DFT results

GeSb2SeTe3, neutral missing germanium atom (v_{Ge}) in a sheet, pure-element reservoirs, 28-atom supercell by WC (remark: doubtful: it includes the strain energy of another functional's geometry) => E_f 1.6 eV
smithsonite (zinc carbonate) in R-3c, neutral missing zinc atom (v_{Zn}), pure-element reservoirs, 40-atom supercell by SevenNet-0 (machine-learned potential) => E_f 5.1 eV